DFT results

Task: estimate the transition-state theory on ωB97M-V//r2SCAN+rVV10 result for the reaction Ru(tmm)(CO)3 → Ru(tmm)(CO)2* + CO (Ru(tmm)(CO)3 = tricarbonyl(trimethylenemethane)ruthenium) at a full inhibitor layer of tris(dimethylamino)(methyl)silane (bound by SiMe(NMe2)3 + H* → SiC5H15N2* + C2H7N; 0.7 per nm²) on methylated amorphous SiO2 (a model of SiOCH), with 2.8 Si-CH3 and 1.4 OH per nm² (1.45 nm² cell, gas at 10 Pa) (remark: not checked against measurements; one patch of a glass that a learned potential made; the slab may have a lower form; with estimated vibrations).
Answer: Arrhenius activation energy for reaction from the adsorbed state (250 °C) 1.72 eV, log10 of the rate constant from the adsorbed state in s⁻¹ at 250 °C -3.5, decadic logarithm of the reverse reaction rate constant, k in s⁻¹, at 250 °C 9.7, Arrhenius activation energy for product desorption into the gas phase at 250 °C 0.21 eV, log10 of the desorption rate constant of the gaseous product in s⁻¹ at 250 °C 11.9 and log10 of the reaction probability per surface collision at 250 °C -16.4